Computed values

G0W0@ωB97X-D3(BJ)//ωB97X-D3(BJ) predicts that gaseous Co(CO)(NO)(N2) (name: carbonyl(dinitrogen)(nitrosyl)cobalt) (remark: not checked against measurements; spin-contaminated) has a binding energy of occupied level 19 (counted from the highest, with levels of like energy grouped) of 20.4 eV, a binding energy of occupied level 20 (counted from the highest, with levels of like energy grouped) of 20.5 eV, a binding energy of occupied level 21 (counted from the highest, with levels of like energy grouped) of 22.0 eV, a binding energy of occupied level 22 (counted from the highest, with levels of like energy grouped) of 34.2 eV, a binding energy of occupied level 23 (counted from the highest, with levels of like energy grouped) of 35.2 eV and a binding energy of occupied level 24 (counted from the highest, with levels of like energy grouped) of 35.6 eV.
G0W0@ωB97X-D3(BJ)//ωB97X-D3(BJ) predicts that gaseous WF5(NHtBu) (name: (tert-butylamido)pentafluorotungsten) (remark: not checked against measurements) has a binding energy of occupied level 19 (counted from the highest, with levels of like energy grouped) of 17.9 eV, a binding energy of occupied level 20 (counted from the highest, with levels of like energy grouped) of 18.5 eV, a binding energy of occupied level 21 (counted from the highest, with levels of like energy grouped) of 19.5 eV, a binding energy of occupied level 22 (counted from the highest, with levels of like energy grouped) of 23.1 eV, a binding energy of occupied level 23 (counted from the highest, with levels of like energy grouped) of 25.1 eV and a binding energy of occupied level 24 (counted from the highest, with levels of like energy grouped) of 28.5 eV.
G0W0@ωB97X-D3(BJ)//ωB97X-D3(BJ) gives gaseous FeCp(CO) (name: carbonyl(cyclopentadienyl)iron) (remark: not checked against measurements) a binding energy of occupied level 19 (counted from the highest, with levels of like energy grouped) of 15.5 eV, a binding energy of occupied level 20 (counted from the highest, with levels of like energy grouped) of 17.5 eV, a binding energy of occupied level 21 (counted from the highest, with levels of like energy grouped) of 17.9 eV, a binding energy of occupied level 22 (counted from the highest, with levels of like energy grouped) of 18.7 eV, a binding energy of occupied level 23 (counted from the highest, with levels of like energy grouped) of 22.4 eV and a binding energy of occupied level 24 (counted from the highest, with levels of like energy grouped) of 26.8 eV.
G0W0@ωB97X-D3(BJ)//ωB97X-D3(BJ) gives gaseous Ru(CO)2(tBu-dad) (name: dicarbonyl(1,4-di-tert-butyl-1,4-diazabutadiene)ruthenium) (remark: not checked against measurements; a ground state's spin is unsure) a binding energy of occupied level 19 (counted from the highest, with levels of like energy grouped) of 14.6 eV, a binding energy of occupied level 20 (counted from the highest, with levels of like energy grouped) of 14.6 eV, a binding energy of occupied level 21 (counted from the highest, with levels of like energy grouped) of 14.9 eV, a binding energy of occupied level 22 (counted from the highest, with levels of like energy grouped) of 15.1 eV, a binding energy of occupied level 23 (counted from the highest, with levels of like energy grouped) of 15.4 eV and a binding energy of occupied level 24 (counted from the highest, with levels of like energy grouped) of 15.7 eV.
G0W0@ωB97X-D3(BJ)//ωB97X-D3(BJ) predicts that gaseous AsOCl2 (name: dichlorooxoarsenic) (remark: not checked against measurements) has a binding energy of occupied level 19 (counted from the highest, with levels of like energy grouped) of 25.8 eV, a binding energy of occupied level 20 (counted from the highest, with levels of like energy grouped) of 26.6 eV, a binding energy of occupied level 21 (counted from the highest, with levels of like energy grouped) of 29.8 eV and a binding energy of occupied level 22 (counted from the highest, with levels of like energy grouped) of 30.8 eV.
G0W0@ωB97X-D3(BJ)//ωB97X-D3(BJ) gives gaseous Co(CO)(NO)(SMe2) (name: carbonyl(dimethyl sulfide)(nitrosyl)cobalt) (remark: not checked against measurements; spin-contaminated) a binding energy of occupied level 19 (counted from the highest, with levels of like energy grouped) of 15.2 eV, a binding energy of occupied level 20 (counted from the highest, with levels of like energy grouped) of 15.4 eV, a binding energy of occupied level 21 (counted from the highest, with levels of like energy grouped) of 15.5 eV, a binding energy of occupied level 22 (counted from the highest, with levels of like energy grouped) of 15.5 eV, a binding energy of occupied level 23 (counted from the highest, with levels of like energy grouped) of 15.6 eV and a binding energy of occupied level 24 (counted from the highest, with levels of like energy grouped) of 16.1 eV.
G0W0@ωB97X-D3(BJ)//ωB97X-D3(BJ) predicts that gaseous WCl5(NEt2) (name: pentachloro(diethylamido)tungsten) (remark: not checked against measurements) has a binding energy of occupied level 19 (counted from the highest, with levels of like energy grouped) of 17.7 eV, a binding energy of occupied level 20 (counted from the highest, with levels of like energy grouped) of 19.8 eV, a binding energy of occupied level 21 (counted from the highest, with levels of like energy grouped) of 21.8 eV, a binding energy of occupied level 22 (counted from the highest, with levels of like energy grouped) of 23.8 eV, a binding energy of occupied level 23 (counted from the highest, with levels of like energy grouped) of 24.2 eV and a binding energy of occupied level 24 (counted from the highest, with levels of like energy grouped) of 24.7 eV.
G0W0@ωB97X-D3(BJ)//ωB97X-D3(BJ) predicts that gaseous ZrCl2(NMe2)2 (name: dichlorobis(dimethylamido)zirconium) (remark: not checked against measurements) has a binding energy of occupied level 19 (counted from the highest, with levels of like energy grouped) of 37.1 eV.